{"compound": "Hg6S2Se3Te", "space_group": "P3m1", "method": "Stillinger-Weber (force field)", "elastic constant C44 [GPa]": 17.36, "Poisson's ratio (Hill average)": 0.346, "longitudinal speed of sound in a polycrystal [km/s]": 3.101, "transverse speed of sound in a polycrystal [km/s]": 1.504, "elastic Debye temperature [K]": 165.9}
{"compound": "monoclinic Li2HfWO6", "space_group": "C2", "system": "-0.8% uniaxial strain along [001]", "method": "HSE06@PBE", "calculated band gap [eV]": 5.23}
{"compound": "theta-CuGa2", "space_group": "P4/mmm", "system": "+1.5% uniaxial strain along [110]", "method": "DFT-PBE", "density of states within about 0.2 eV of the Fermi level [states/eV per atom]": 0.275, "mean Fermi velocity [10⁵ m/s]": 10.80, "energy relative to the unstrained cell [meV/atom]": 1.279, "uniaxial stress, positive in tension [GPa]": 1.675}
{"compound": "trigonal Ag5LiF6", "space_group": "P-3m1", "system": "on the lattice of Na5LiF6", "method": "DFT-PBE", "mean distance to the nearest neighbour [Å]": 2.288, "mean distance from the Ag site to its 6 nearest neighbours [Å]": 2.367}